crystal; symmetry; theory; remark; mixing energy relative to Sc2Si2O7 and Lu2Si2O7 in the C2/m structure [meV per atom]
LuScSi2O7; C2; HSE06; doubtful: it includes the strain energy of another functional's geometry; 1.179